First-principles data

## low-density amorphous InGaZnO4 (5.53 g/cm³), Zn atom (with a share of the trapped electrons; neighbours O at 2.03, 2.05 and 2.09 Å; nearest metal In at 2.57 Å; 2.01 Å from the defect) at an O vacancy holding one H (charge -1; as H on metal; the missing O was bonded to 3 In and 1 Zn; nearest metals In at 1.7 Å, Zn at 2.0 Å, In at 2.5 Å, In at 2.7 Å and In at 2.8 Å)
r2SCAN results
remark: not checked against measurements; a learned potential made the glass; it may ionize in a larger cell; metals trap two of the electrons, and in HSE06 such forms are almost never as stable as charge +1; without the cell's charged background, about 0.2 eV higher per unit of positive charge; with the core hole its sign may differ
Zn 1s XPS binding energy shift (initial-state approximation) referenced to the mean of all Zn sites in the defect-free film: 0.73 eV
Zn 1s binding energy shift without final-state effects, relative to the same atom in the absence of the defect: 0.19 eV